We ran MS1 on a neutral Hf vacancy in HfPt2Si2 (space group I4/mmm) (25-atom cell, from the pure elements) (remark: doubtful: it includes the strain energy of another functional's geometry) and found that its E_form is 1.81 eV.
When a neutral P vacancy (next to 3 Ga and 1 In) in InGa2P2Sb (space group Cm) (36-atom cell, from the pure elements) is calculated with PBEsol (remark: doubtful), the E_form is 2.50 eV.
When Al(Hf) (q = 0) in rhombohedral ordered HfGa0.5Al1.5 (space group R-3m, No. 166) (24 atoms per supercell, pure elements as reference) is calculated with WC (remark: doubtful: it includes the strain energy of another functional's geometry), the E_form is 1.76 eV.
When V(Al) (q = 0) (site 1 of 4) in trigonal Mg3LaAl8 (space group P3, No. 143) (36 atoms per supercell, pure elements as reference) is calculated with HSE06 (remark: doubtful: it includes the strain energy of another functional's geometry), the E_form is 0.63 eV.
When v(S) (q = 0) (next to 2 Mo and 1 V) in orthorhombic Mo3VS4Te4 (space group Imm2, No. 44) (24 atoms per supercell, pure elements as reference) is calculated with PET-MAD-S 1.6 (machine-learned potential) (remark: doubtful: it includes the strain energy of another functional's geometry), the E_form is 3.10 eV.
We ran HSE06 on a neutral Ge vacancy (3-fold site) in GeSe (space group Cm) (30-atom cell, Ge-rich) (remark: doubtful: it includes the strain energy of another functional's geometry) and found that its E_form is 0.75 eV.
We ran MACE-MPA-0 (machine-learned potential) on a neutral O interstitial in NbPt (space group P4/mmm) (32-atom cell, Nb-rich) and found that its E_form is -1.44 eV.
When Hg(Te) (q = 0) (next to 1 Cd and 3 Hg) in trigonal CdHgSeTe (space group P3m1, No. 156) (32 atoms per supercell, pure elements as reference) is calculated with LDA (remark: doubtful: it includes the strain energy of another functional's geometry), the E_form is 2.58 eV.
We ran PBEsol on Mg(Zr) (q = 0) in cubic Mg2ZrO4 (space group Fd-3m, No. 227) (28 atoms per supercell, pure elements as reference) and found that its E_form is 7.61 eV.
When V(Ta) (q = 0) in cubic Ta3Ni (space group Pm-3n, No. 223) (32-atom host supercell, Ni-rich regime) is calculated with LDA (remark: doubtful: it includes the strain energy of another functional's geometry), the E_form is 2.81 eV.
When V(Zr) (q = 0) in cubic ScZrRu2 (space group Fm-3m, No. 225) (32 atoms per supercell, pure elements as reference) is calculated with r²SCAN, the E_form is 5.92 eV.
We ran r²SCAN on v(Ti) (q = 0) in triclinic ZrTi2V3C6 (space group P-1, No. 2) (24 atoms per supercell, pure elements as reference) and found that its E_form is 6.89 eV.
When Au(Nb) (q = 0) in tetragonal NbAu2 (space group I4/mmm, No. 139) (27-atom host supercell, Nb-rich regime) is calculated with PET-OMat-S (machine-learned potential), the E_form is 1.26 eV.
When V(Ir) (q = 0) (site 2 of 7) in orthorhombic Fe3Ir13 (space group Amm2, No. 38) (32-atom host supercell, Ir-rich regime) is calculated with r²SCAN, the E_form is 2.08 eV.
We ran PBEsol on V(Bi) (q = 0) in triclinic IrBiO4 (space group P-1, No. 2) (36 atoms per supercell, pure elements as reference) and found that its E_form is 4.48 eV.
We ran HSE06 on V(Ni) (q = 0) in tetragonal Co2NiAl (space group I-4m2, No. 119) (32 atoms per supercell, pure elements as reference) (remark: doubtful: it includes the strain energy of another functional's geometry) and found that its E_form is 1.35 eV.
We ran r²SCAN on P(Ga) (q = 0) (site 2 of 6) in trigonal Ga3PAs2 (space group P3m1, No. 156) (36 atoms per supercell, pure elements as reference) (remark: doubtful) and found that its E_form is 3.00 eV.
We ran revTPSS on V(Sr) (q = 0) in rhombohedral Na2SrSnI6 (space group R3, No. 146) (40 atoms per supercell, pure elements as reference) (remark: doubtful: it includes the strain energy of another functional's geometry) and found that its E_form is 6.04 eV.
We ran r²SCAN on V(Pd) (q = 0) in tetragonal Sc4Ru3Pd (space group P4/mmm, No. 123) (32 atoms per supercell, pure elements as reference) and found that its E_form is 2.43 eV.
We ran HSE06 on Cu(i) (q = 0) in tetragonal La2Ir4CuGa3 (space group P-4m2, No. 115) (30 atoms per supercell, pure elements as reference) (remark: doubtful: it includes the strain energy of another functional's geometry) and found that its E_form is 1.40 eV.
We ran LDA on V(In) (q = 0) in orthorhombic InGa3AlN5 (space group Imm2, No. 44) (50 atoms per supercell, pure elements as reference) (remark: doubtful: it includes the strain energy of another functional's geometry) and found that its E_form is 6.26 eV.
We ran PET-OMat-S (machine-learned potential) on V(As) (q = 0) (site 8 of 8) in triclinic ordered In0.375Ga0.625As (space group P1, No. 1) (32 atoms per supercell, pure elements as reference) and found that its E_form is 2.33 eV.
We ran MACE-MPA-0 (machine-learned potential) on V(Pt) (q = 0) in tetragonal Y2PtNiC (space group P4/mmm, No. 123) (30 atoms per supercell, pure elements as reference) and found that its E_form is 2.11 eV.
When Zn(Si) (q = 0) in tetragonal BaZn2GeSi (space group I4mm, No. 107) (25 atoms per supercell, pure elements as reference) is calculated with MACE-MPA-0 (machine-learned potential), the E_form is 0.15 eV.
We ran PET-OMAD-S (machine-learned potential) on V(C) (q = 0) in tetragonal MoSiC2 (space group P-4m2, No. 115) (32 atoms per supercell, pure elements as reference) and found that its E_form is 0.63 eV.
When a neutral Ru-on-Ir antisite in WMoRu4Ir2 (space group Amm2) (32-atom cell, from the pure elements) is calculated with HSE06 (remark: doubtful: it includes the strain energy of another functional's geometry), the E_form is 0.70 eV.
We ran r2SCAN+rVV10 on V(Mn) (q = 0) (next to 4 Ir and 4 Mn) in cubic Mn2IrAl (space group F-43m, No. 216) (32 atoms per supercell, pure elements as reference) (remark: doubtful) and found that its E_form is 1.02 eV.
We ran HSE06 on Ga(Pt) (q = 0) in hexagonal ScPtGa (space group P-6m2, No. 187) (36 atoms per supercell, pure elements as reference) (remark: doubtful: it includes the strain energy of another functional's geometry) and found that its E_form is 0.92 eV.
We ran SevenNet-0 (machine-learned potential) on a neutral Sr vacancy in SrNi2Si2 (space group I4/mmm) (25-atom cell, from the pure elements) and found that its E_form is 2.69 eV.
We ran r2SCAN+SOC on a neutral Ta vacancy in Ta2WSi2 (space group P4/mbm) (30-atom cell, from the pure elements) and found that its E_form is 1.75 eV.
When S(i) (q = 0) in trigonal Hf3S4Se2 (space group P31m, No. 157) (27 atoms per supercell, pure elements as reference) is calculated with r2SCAN+rVV10 (remark: doubtful: it includes the strain energy of another functional's geometry), the E_form is 1.45 eV.
When Cu(i) (q = 0) in tetragonal GaN (gallium(III) nitride) (space group P42/mnm, No. 136) (32-atom host supercell, Ga-rich regime) is calculated with MACE-MPA-0 (machine-learned potential), the E_form is 3.56 eV.